We ran GGA-PBEsol on barium platinate in Cmcm, No. 63 and found that its elastic Debye temperature is 363.8 K. When AlInBSb<sub>3</sub> in P3m1, No. 156 is calculated with GGA-PBEsol, the elastic Debye temperature is 251.6 K. We ran GGA-PBEsol on Be<sub>3</sub>HgS<sub>2</sub>Se<sub>2</sub> in Cmm2, No. 35 and found that its elastic Debye temperature is 336.8 K. When Ni<sub>2</sub>Ru<sub>3</sub> in Cmmm, No. 65 is calculated with r²SCAN, the elastic Debye temperature is 482.4 K. When TaZn2Si in P4/mmm is calculated with HSE, the elastic Debye temperature is 342.7 K. When K<sub>5</sub>H<sub>3</sub>F<sub>2</sub> in C2/m, No. 12 is calculated with GGA-PBEsol, the elastic Debye temperature is 321.2 K. We ran GGA-PBEsol on MgPbSn4Se3S3 in P2/m and found that its elastic Debye temperature is 252.4 K. When CuCdY in I4mm, No. 107 is calculated with GGA-PBEsol, the elastic Debye temperature is 239.8 K.